Computed values

Calculations on the gas-phase protonolysis WOCl₄ + HN(CH₃)₂ → WO(N(CH₃)₂)Cl₃ + HCl with transition-state theory with Eckart tunneling on ωB97M-V//ωB97X-D3(BJ) (remark: this method missed its lab check on rates) yield a log10 of the high-pressure-limit rate constant (cm³ molecule⁻¹ s⁻¹) at 100 °C of -18.7, a log10 of the high-pressure-limit rate constant (cm³ molecule⁻¹ s⁻¹) at 200 °C of -17.9, a log10 of the high-pressure-limit rate constant (cm³ molecule⁻¹ s⁻¹) at 300 °C of -17.3 and a log10 of the high-pressure-limit rate constant (cm³ molecule⁻¹ s⁻¹) at 400 °C of -16.8. Calculations on the gas-phase protolysis Pt(CH3)2(cod) + CH3SH → Pt(CH3S)(CH3)(cod) + CH4 (cod: 1,5-cyclooctadiene) with transition-state theory with Eckart tunneling on PBE0-D3(BJ)//ωB97X-D3(BJ) (remark: the same calculation in ωB97M-V missed its lab check on rates) yield a log10 of the high-pressure-limit rate constant (cm³ molecule⁻¹ s⁻¹) at 100 °C of -27.1, a log10 of the high-pressure-limit rate constant (cm³ molecule⁻¹ s⁻¹) at 200 °C of -24.6, a log10 of the high-pressure-limit rate constant (cm³ molecule⁻¹ s⁻¹) at 300 °C of -23.0 and a log10 of the high-pressure-limit rate constant (cm³ molecule⁻¹ s⁻¹) at 400 °C of -21.8. Calculations on the gas-phase ligand-exchange reaction SiH₂ClCH₃ + Al(CH₃)₃ → SiH₂(CH₃)₂ + Al(CH₃)₂Cl with transition-state theory with Eckart tunneling on r²SCAN-D4//ωB97X-D3(BJ) (remark: not checked against measurements) yield a log10 of the high-pressure-limit rate constant (cm³ molecule⁻¹ s⁻¹) at 100 °C of -25.4, a log10 of the high-pressure-limit rate constant (cm³ molecule⁻¹ s⁻¹) at 200 °C of -23.2, a log10 of the high-pressure-limit rate constant (cm³ molecule⁻¹ s⁻¹) at 300 °C of -21.8 and a log10 of the high-pressure-limit rate constant (cm³ molecule⁻¹ s⁻¹) at 400 °C of -20.7. With transition-state theory with Eckart tunneling on PBE0-D3(BJ)//ωB97X-D3(BJ), we obtain for the protolytic elimination of HCl from SnCl₄ + CH₃SH to form Sn(CH₃S)Cl₃ in the gas phase (remark: the same calculation in ωB97M-V missed its lab check on rates) a log10 of the high-pressure-limit rate constant (cm³ molecule⁻¹ s⁻¹) at 100 °C of -18.8, a log10 of the high-pressure-limit rate constant (cm³ molecule⁻¹ s⁻¹) at 200 °C of -17.8, a log10 of the high-pressure-limit rate constant (cm³ molecule⁻¹ s⁻¹) at 300 °C of -17.1 and a log10 of the high-pressure-limit rate constant (cm³ molecule⁻¹ s⁻¹) at 400 °C of -16.5. With transition-state theory with Eckart tunneling on PBE0-D3(BJ)//ωB97X-D3(BJ), we obtain for the gas-phase abstraction Ru(cod)(CO)3 + O → Ru(cyclo[CH2CH2CHCHCH2CHCHCH])(CO)3 + OH (cod: 1,5-cyclooctadiene) (remark: not checked against measurements; in ωB97M-V at 300 °C it's limited by collisions, so only an upper bound; overstated, as the saddle lies below the reactants; the pair may be trapped as a complex) a log10 of the high-pressure-limit rate constant (cm³ molecule⁻¹ s⁻¹) at 100 °C of -9.2, a log10 of the high-pressure-limit rate constant (cm³ molecule⁻¹ s⁻¹) at 200 °C of -9.2, a log10 of the high-pressure-limit rate constant (cm³ molecule⁻¹ s⁻¹) at 300 °C of -9.2 and a log10 of the high-pressure-limit rate constant (cm³ molecule⁻¹ s⁻¹) at 400 °C of -9.1. With transition-state theory with Eckart tunneling on ωB97M-V//ωB97X-D3(BJ), we obtain for the protolytic elimination of HCl from ReCl₅ + H₂O₂ to form Re(OOH)Cl₄ in the gas phase (remark: this method missed its lab check on rates; strong spin-orbit coupling is left out) a log10 of the high-pressure-limit rate constant (cm³ molecule⁻¹ s⁻¹) at 100 °C of -16.5, a log10 of the high-pressure-limit rate constant (cm³ molecule⁻¹ s⁻¹) at 200 °C of -16.0, a log10 of the high-pressure-limit rate constant (cm³ molecule⁻¹ s⁻¹) at 300 °C of -15.7 and a log10 of the high-pressure-limit rate constant (cm³ molecule⁻¹ s⁻¹) at 400 °C of -15.4. Calculations on the gas-phase reaction Ru(dmpd)2 + Si(OH)(NH2)3 → Ru(OSi(NH2)3)(dmpd) + Hdmpd (second reactant: a molecular model of a silanol on nitride; surface modeled: silicon nitride; Hdmpd: 2,4-dimethyl-1,3-pentadiene, dmpd: 2,4-dimethylpentadienyl) with transition-state theory with Eckart tunneling on PBE0-D3(BJ)//ωB97X-D3(BJ) (remark: not checked against measurements) yield a log10 of the high-pressure-limit rate constant (cm³ molecule⁻¹ s⁻¹) at 100 °C of -23.9, a log10 of the high-pressure-limit rate constant (cm³ molecule⁻¹ s⁻¹) at 200 °C of -22.3, a log10 of the high-pressure-limit rate constant (cm³ molecule⁻¹ s⁻¹) at 300 °C of -21.2 and a log10 of the high-pressure-limit rate constant (cm³ molecule⁻¹ s⁻¹) at 400 °C of -20.5. With transition-state theory with Eckart tunneling on ωB97M-V//ωB97X-D3(BJ), we obtain for the gas-phase reaction Hf(MeCp)2(CH3)2 + cyclo[OSiH2OSiH2] → Hf(OSiH2OSiH2(cyclo[C(CH3)CHCHCHCH]))(MeCp)(CH3)2 (second reactant: a molecular model of a siloxane ring of two Si; surface modeled: silica) (remark: not checked against measurements; part of the path wasn't followed, so the barrier may be higher) a log10 of the high-pressure-limit rate constant (cm³ molecule⁻¹ s⁻¹) at 100 °C of -27.0, a log10 of the high-pressure-limit rate constant (cm³ molecule⁻¹ s⁻¹) at 200 °C of -24.5, a log10 of the high-pressure-limit rate constant (cm³ molecule⁻¹ s⁻¹) at 300 °C of -22.9 and a log10 of the high-pressure-limit rate constant (cm³ molecule⁻¹ s⁻¹) at 400 °C of -21.7. With transition-state theory with Eckart tunneling on r²SCAN-D4//ωB97X-D3(BJ), we obtain for the gas-phase addition W((CH3)3CN)2(N(CH3)2)2 + H2O → W((CH3)3CNH)((CH3)3CN)(N(CH3)2)2(OH) (remark: not checked against measurements; may be far slower at low pressure) a log10 of the high-pressure-limit rate constant (cm³ molecule⁻¹ s⁻¹) at 100 °C of -17.9, a log10 of the high-pressure-limit rate constant (cm³ molecule⁻¹ s⁻¹) at 200 °C of -17.3, a log10 of the high-pressure-limit rate constant (cm³ molecule⁻¹ s⁻¹) at 300 °C of -16.8 and a log10 of the high-pressure-limit rate constant (cm³ molecule⁻¹ s⁻¹) at 400 °C of -16.3. With transition-state theory with Eckart tunneling on PBE0-D3(BJ)//ωB97X-D3(BJ), we obtain for the gas-phase oxidative addition IrH(PF3)3 + CH3CH2I → IrH(C2H5)I(PF3)3 (remark: the same calculation in ωB97M-V missed its lab check on rates; may be far slower at low pressure; backside and radical paths weren't searched) a log10 of the high-pressure-limit rate constant (cm³ molecule⁻¹ s⁻¹) at 100 °C of -24.9, a log10 of the high-pressure-limit rate constant (cm³ molecule⁻¹ s⁻¹) at 200 °C of -23.1, a log10 of the high-pressure-limit rate constant (cm³ molecule⁻¹ s⁻¹) at 300 °C of -21.9 and a log10 of the high-pressure-limit rate constant (cm³ molecule⁻¹ s⁻¹) at 400 °C of -21.1. With transition-state theory with Eckart tunneling on r²SCAN-D4//ωB97X-D3(BJ), we obtain for the gas-phase abstraction SnCl2 + SiCl3 → SnCl + SiCl4 (remark: overstated, as the saddle lies below the reactants) a log10 of the high-pressure-limit rate constant (cm³ molecule⁻¹ s⁻¹) at 100 °C of -11.3, a log10 of the high-pressure-limit rate constant (cm³ molecule⁻¹ s⁻¹) at 200 °C of -12.1, a log10 of the high-pressure-limit rate constant (cm³ molecule⁻¹ s⁻¹) at 300 °C of -12.6 and a log10 of the high-pressure-limit rate constant (cm³ molecule⁻¹ s⁻¹) at 400 °C of -13.0. Calculations on the protolytic elimination of HCl from HfCl₂F₂ + HF to form HfClF₃ in the gas phase with transition-state theory with Eckart tunneling on CCSD(T)//ωB97X-D3(BJ) (remark: the same calculation in ωB97M-V missed its lab check on rates; overstated, as the saddle lies below the reactants; its basis overbinds saddles with such heavy atoms, so the barrier is probably too low) yield a log10 of the high-pressure-limit rate constant (cm³ molecule⁻¹ s⁻¹) at 100 °C of -12.6, a log10 of the high-pressure-limit rate constant (cm³ molecule⁻¹ s⁻¹) at 200 °C of -12.6, a log10 of the high-pressure-limit rate constant (cm³ molecule⁻¹ s⁻¹) at 300 °C of -12.7 and a log10 of the high-pressure-limit rate constant (cm³ molecule⁻¹ s⁻¹) at 400 °C of -12.7. With transition-state theory with Eckart tunneling on PW6B95-D3(BJ)//ωB97X-D3(BJ), we obtain for the protolytic elimination of CH₄ from Ta(CH₃)₂(OH)Cl₂ + H₂O to form Ta(CH₃)(OH)₂Cl₂ in the gas phase (remark: the same calculation in ωB97M-V missed its lab check on rates) a log10 of the high-pressure-limit rate constant (cm³ molecule⁻¹ s⁻¹) at 100 °C of -18.9, a log10 of the high-pressure-limit rate constant (cm³ molecule⁻¹ s⁻¹) at 200 °C of -17.9, a log10 of the high-pressure-limit rate constant (cm³ molecule⁻¹ s⁻¹) at 300 °C of -17.2 and a log10 of the high-pressure-limit rate constant (cm³ molecule⁻¹ s⁻¹) at 400 °C of -16.6. Calculations on the gas-phase abstraction Rh(C2H4)2(acac) + F → Rh(CH3C(O)CHC(CH2)O)(C2H4)2 + HF (acac: acetylacetonate) with transition-state theory with Eckart tunneling on PBE0-D3(BJ)//ωB97X-D3(BJ) (remark: not checked against measurements; in ωB97M-V at 300 °C it's limited by collisions, so only an upper bound; overstated, as the saddle lies below the reactants) yield a log10 of the high-pressure-limit rate constant (cm³ molecule⁻¹ s⁻¹) at 100 °C of -9.3, a log10 of the high-pressure-limit rate constant (cm³ molecule⁻¹ s⁻¹) at 200 °C of -9.2, a log10 of the high-pressure-limit rate constant (cm³ molecule⁻¹ s⁻¹) at 300 °C of -9.2 and a log10 of the high-pressure-limit rate constant (cm³ molecule⁻¹ s⁻¹) at 400 °C of -9.2. With transition-state theory with Eckart tunneling on PBE0-D3(BJ)//ωB97X-D3(BJ), we obtain for the homogeneous gas reaction in which Rh(CH₂CHCH₂)(CO) oxidatively adds N₂H₄ to afford Rh(CH₂CHCH₂)(NH₂)₂(CO) (remark: the same calculation in ωB97M-V missed its lab check on rates; spin-contaminated; may be far slower at low pressure) a log10 of the high-pressure-limit rate constant (cm³ molecule⁻¹ s⁻¹) at 100 °C of -23.7, a log10 of the high-pressure-limit rate constant (cm³ molecule⁻¹ s⁻¹) at 200 °C of -21.8, a log10 of the high-pressure-limit rate constant (cm³ molecule⁻¹ s⁻¹) at 300 °C of -20.4 and a log10 of the high-pressure-limit rate constant (cm³ molecule⁻¹ s⁻¹) at 400 °C of -19.5. Calculations on the gas-phase ligand-exchange reaction RhCl(PF₃)₂ + SiH(CH₃)₃ → RhH(PF₃)₂ + SiCl(CH₃)₃ with transition-state theory with Eckart tunneling on r²SCAN-D4//ωB97X-D3(BJ) (remark: not checked against measurements; one step's saddle wasn't found in DFT; overstated, as the saddle lies below the reactants) yield a log10 of the high-pressure-limit rate constant (cm³ molecule⁻¹ s⁻¹) at 100 °C of -9.6, a log10 of the high-pressure-limit rate constant (cm³ molecule⁻¹ s⁻¹) at 200 °C of -9.7, a log10 of the high-pressure-limit rate constant (cm³ molecule⁻¹ s⁻¹) at 300 °C of -10.3 and a log10 of the high-pressure-limit rate constant (cm³ molecule⁻¹ s⁻¹) at 400 °C of -11.0. Calculations on the gas-phase ligand-exchange reaction Al(C₂H₅)₂Cl + Zn(C₂H₅)₂ → Al(C₂H₅)₃ + Zn(C₂H₅)Cl with transition-state theory with Eckart tunneling on r²SCAN-D4//ωB97X-D3(BJ) (remark: not checked against measurements; overstated, as the saddle lies below the reactants) yield a log10 of the high-pressure-limit rate constant (cm³ molecule⁻¹ s⁻¹) at 100 °C of -13.9, a log10 of the high-pressure-limit rate constant (cm³ molecule⁻¹ s⁻¹) at 200 °C of -14.3, a log10 of the high-pressure-limit rate constant (cm³ molecule⁻¹ s⁻¹) at 300 °C of -14.5 and a log10 of the high-pressure-limit rate constant (cm³ molecule⁻¹ s⁻¹) at 400 °C of -14.7. Calculations on the gas-phase protolysis SiCl(CH3)3 + CH3C(O)OH → Si(CH3)3(OC(CH3)(O)) + HCl with transition-state theory with Eckart tunneling on PBE0-D3(BJ)//ωB97X-D3(BJ) (remark: the same calculation in ωB97M-V missed its lab check on rates) yield a log10 of the high-pressure-limit rate constant (cm³ molecule⁻¹ s⁻¹) at 100 °C of -27.8, a log10 of the high-pressure-limit rate constant (cm³ molecule⁻¹ s⁻¹) at 200 °C of -25.2, a log10 of the high-pressure-limit rate constant (cm³ molecule⁻¹ s⁻¹) at 300 °C of -23.4 and a log10 of the high-pressure-limit rate constant (cm³ molecule⁻¹ s⁻¹) at 400 °C of -22.2. With transition-state theory with Eckart tunneling on r²SCAN-D4//ωB97X-D3(BJ), we obtain for the gas-phase ligand exchange MoHCp(CO)3 + AlCl3 → MoCpCl(CO)3 + AlHCl2 (remark: not checked against measurements) a log10 of the high-pressure-limit rate constant (cm³ molecule⁻¹ s⁻¹) at 100 °C of -25.9, a log10 of the high-pressure-limit rate constant (cm³ molecule⁻¹ s⁻¹) at 200 °C of -23.3, a log10 of the high-pressure-limit rate constant (cm³ molecule⁻¹ s⁻¹) at 300 °C of -21.8 and a log10 of the high-pressure-limit rate constant (cm³ molecule⁻¹ s⁻¹) at 400 °C of -20.7. With transition-state theory with Eckart tunneling on ωB97M-V//ωB97X-D3(BJ), we obtain for the gas-phase ligand-exchange reaction RuCl₄ + SiH(CH₃)₃ → RuHCl₃ + SiCl(CH₃)₃ (remark: not checked against measurements; a ground state's spin is unsure) a log10 of the high-pressure-limit rate constant (cm³ molecule⁻¹ s⁻¹) at 100 °C of -18.4, a log10 of the high-pressure-limit rate constant (cm³ molecule⁻¹ s⁻¹) at 200 °C of -17.6, a log10 of the high-pressure-limit rate constant (cm³ molecule⁻¹ s⁻¹) at 300 °C of -17.1 and a log10 of the high-pressure-limit rate constant (cm³ molecule⁻¹ s⁻¹) at 400 °C of -16.7. With transition-state theory with Eckart tunneling on CCSD(T)//ωB97X-D3(BJ), we obtain for the protolytic elimination of HBr from BBr₂OCH₃ + CH₃OH to form BBr(OCH₃)₂ in the gas phase (remark: the same calculation in ωB97M-V missed its lab check on rates; its basis overbinds saddles with such heavy atoms, so the barrier is probably too low) a log10 of the high-pressure-limit rate constant (cm³ molecule⁻¹ s⁻¹) at 100 °C of -16.3, a log10 of the high-pressure-limit rate constant (cm³ molecule⁻¹ s⁻¹) at 200 °C of -16.0, a log10 of the high-pressure-limit rate constant (cm³ molecule⁻¹ s⁻¹) at 300 °C of -15.8 and a log10 of the high-pressure-limit rate constant (cm³ molecule⁻¹ s⁻¹) at 400 °C of -15.6. With transition-state theory with Eckart tunneling on ωB97M-V//ωB97X-D3(BJ), we obtain for the reaction of InCl₃ with Si₂Cl₆ to form In(SiCl₃)Cl₂ and SiCl₄ in the gas phase (remark: not checked against measurements) a log10 of the high-pressure-limit rate constant (cm³ molecule⁻¹ s⁻¹) at 100 °C of -34.5, a log10 of the high-pressure-limit rate constant (cm³ molecule⁻¹ s⁻¹) at 200 °C of -30.5, a log10 of the high-pressure-limit rate constant (cm³ molecule⁻¹ s⁻¹) at 300 °C of -27.9 and a log10 of the high-pressure-limit rate constant (cm³ molecule⁻¹ s⁻¹) at 400 °C of -26.0. With transition-state theory with Eckart tunneling on r²SCAN-D4//ωB97X-D3(BJ), we obtain for the gas-phase ligand exchange TaBr5 + GeH4 → TaHBr4 + GeH3Br (remark: not checked against measurements) a log10 of the high-pressure-limit rate constant (cm³ molecule⁻¹ s⁻¹) at 100 °C of -25.5, a log10 of the high-pressure-limit rate constant (cm³ molecule⁻¹ s⁻¹) at 200 °C of -23.0, a log10 of the high-pressure-limit rate constant (cm³ molecule⁻¹ s⁻¹) at 300 °C of -21.2 and a log10 of the high-pressure-limit rate constant (cm³ molecule⁻¹ s⁻¹) at 400 °C of -20.0. Calculations on the protolytic elimination of CH₄ from Sn(CH₃)₃(NH₂) + NH₃ to form Sn(CH₃)₂(NH₂)₂ in the gas phase with transition-state theory with Eckart tunneling on CCSD(T)//ωB97X-D3(BJ) (remark: the same calculation in ωB97M-V missed its lab check on rates; its basis overbinds saddles with such heavy atoms, so the barrier is probably too low) yield a log10 of the high-pressure-limit rate constant (cm³ molecule⁻¹ s⁻¹) at 100 °C of -36.6, a log10 of the high-pressure-limit rate constant (cm³ molecule⁻¹ s⁻¹) at 200 °C of -31.8, a log10 of the high-pressure-limit rate constant (cm³ molecule⁻¹ s⁻¹) at 300 °C of -28.5 and a log10 of the high-pressure-limit rate constant (cm³ molecule⁻¹ s⁻¹) at 400 °C of -26.2. Calculations on the homogeneous gas reaction in which Mo(CH₂CHCHCH₂)₂ oxidatively adds Si₂H₆ to afford Mo(CH₂CHCHCH₂)₂(SiH₃)₂ with transition-state theory with Eckart tunneling on PBE0-D3(BJ)//ωB97X-D3(BJ) (remark: the same calculation in ωB97M-V missed its lab check on rates; needs a change of spin, so may be far slower; may be far slower at low pressure; a path in another spin may be far faster) yield a log10 k (k in cm³ molecule⁻¹ s⁻¹, 100 °C, triplet path, high-pressure limit) of -17.7, a log10 k (k in cm³ molecule⁻¹ s⁻¹, 200 °C, triplet path, high-pressure limit) of -17.1, a log10 k (k in cm³ molecule⁻¹ s⁻¹, 300 °C, triplet path, high-pressure limit) of -16.7 and a log10 k (k in cm³ molecule⁻¹ s⁻¹, 400 °C, triplet path, high-pressure limit) of -16.4. With transition-state theory with Eckart tunneling on r²SCAN-D4//ωB97X-D3(BJ), we obtain for the gas-phase reaction MoOF4 + SiCl(OSiH3)3 → MoOClF3 + SiF(OSiH3)3 (second reactant: a molecular model of a chloride; surface modeled: silica) (remark: not checked against measurements) a log10 of the high-pressure-limit rate constant (cm³ molecule⁻¹ s⁻¹) at 100 °C of -25.0, a log10 of the high-pressure-limit rate constant (cm³ molecule⁻¹ s⁻¹) at 200 °C of -23.0, a log10 of the high-pressure-limit rate constant (cm³ molecule⁻¹ s⁻¹) at 300 °C of -21.7 and a log10 of the high-pressure-limit rate constant (cm³ molecule⁻¹ s⁻¹) at 400 °C of -20.8. With transition-state theory with Eckart tunneling on PBE0-D3(BJ)//ωB97X-D3(BJ), we obtain for the protolytic elimination of CH₄ from Pt(CH₃)₂(CO)₂ + HI to form Pt(CH₃)I(CO)₂ in the gas phase (remark: the same calculation in ωB97M-V missed its lab check on rates) a log10 of the high-pressure-limit rate constant (cm³ molecule⁻¹ s⁻¹) at 100 °C of -20.1, a log10 of the high-pressure-limit rate constant (cm³ molecule⁻¹ s⁻¹) at 200 °C of -18.8, a log10 of the high-pressure-limit rate constant (cm³ molecule⁻¹ s⁻¹) at 300 °C of -17.8 and a log10 of the high-pressure-limit rate constant (cm³ molecule⁻¹ s⁻¹) at 400 °C of -17.2. Calculations on the protolytic elimination of HCl from Zr(OH)₃Cl + H₂O to form Zr(OH)₄ in the gas phase with transition-state theory with Eckart tunneling on PW6B95-D3(BJ)//ωB97X-D3(BJ) (remark: the same calculation in ωB97M-V missed its lab check on rates) yield a log10 of the high-pressure-limit rate constant (cm³ molecule⁻¹ s⁻¹) at 100 °C of -17.2, a log10 of the high-pressure-limit rate constant (cm³ molecule⁻¹ s⁻¹) at 200 °C of -16.4, a log10 of the high-pressure-limit rate constant (cm³ molecule⁻¹ s⁻¹) at 300 °C of -15.8 and a log10 of the high-pressure-limit rate constant (cm³ molecule⁻¹ s⁻¹) at 400 °C of -15.3. With transition-state theory with Eckart tunneling on r²SCAN-D4//ωB97X-D3(BJ), we obtain for the oxidative addition reaction Ir(Me-amd)(CO)₂(g) + SiH₂Cl₂(g) → IrH(Me-amd)(SiHCl₂)(CO)₂(g) (Me-amd: N,N'-dimethylacetamidinate) (remark: the same calculation in ωB97M-V missed its lab check on rates; may be far slower at low pressure) a log10 of the high-pressure-limit rate constant (cm³ molecule⁻¹ s⁻¹) at 100 °C of -18.5, a log10 of the high-pressure-limit rate constant (cm³ molecule⁻¹ s⁻¹) at 200 °C of -17.9, a log10 of the high-pressure-limit rate constant (cm³ molecule⁻¹ s⁻¹) at 300 °C of -17.4 and a log10 of the high-pressure-limit rate constant (cm³ molecule⁻¹ s⁻¹) at 400 °C of -17.1. With transition-state theory with Eckart tunneling on PBE0-D3(BJ)//ωB97X-D3(BJ), we obtain for the formation of IrH(CO)₂ and GeH₃OC(CH₃)(CHC(CH₃)(O)) from Ir(acac)(CO)₂ and GeH₄ via gas-phase ligand exchange (acac: acetylacetonate) (remark: not checked against measurements) a log10 of the high-pressure-limit rate constant (cm³ molecule⁻¹ s⁻¹) at 100 °C of -35.1, a log10 of the high-pressure-limit rate constant (cm³ molecule⁻¹ s⁻¹) at 200 °C of -29.0, a log10 of the high-pressure-limit rate constant (cm³ molecule⁻¹ s⁻¹) at 300 °C of -25.7 and a log10 of the high-pressure-limit rate constant (cm³ molecule⁻¹ s⁻¹) at 400 °C of -23.8. With transition-state theory with Eckart tunneling on r²SCAN-D4//ωB97X-D3(BJ), we obtain for the protolytic elimination of HBr from WH₂Br₃ + H₂ to form WH₃Br₂ in the gas phase (remark: the same calculation in ωB97M-V missed its lab check on rates; strong spin-orbit coupling is left out) a log10 of the high-pressure-limit rate constant (cm³ molecule⁻¹ s⁻¹) at 100 °C of -27.0, a log10 of the high-pressure-limit rate constant (cm³ molecule⁻¹ s⁻¹) at 200 °C of -23.8, a log10 of the high-pressure-limit rate constant (cm³ molecule⁻¹ s⁻¹) at 300 °C of -21.7 and a log10 of the high-pressure-limit rate constant (cm³ molecule⁻¹ s⁻¹) at 400 °C of -20.3. Calculations on the protolytic elimination of CH₄ from AlH(CH₃)(OH) + H₂O to form AlH(OH)₂ in the gas phase with transition-state theory with Eckart tunneling on PBE0-D3(BJ)//ωB97X-D3(BJ) (remark: the same calculation in ωB97M-V missed its lab check on rates; overstated, as the saddle lies below the reactants) yield a log10 of the high-pressure-limit rate constant (cm³ molecule⁻¹ s⁻¹) at 100 °C of -11.9, a log10 of the high-pressure-limit rate constant (cm³ molecule⁻¹ s⁻¹) at 200 °C of -12.1, a log10 of the high-pressure-limit rate constant (cm³ molecule⁻¹ s⁻¹) at 300 °C of -12.3 and a log10 of the high-pressure-limit rate constant (cm³ molecule⁻¹ s⁻¹) at 400 °C of -12.4.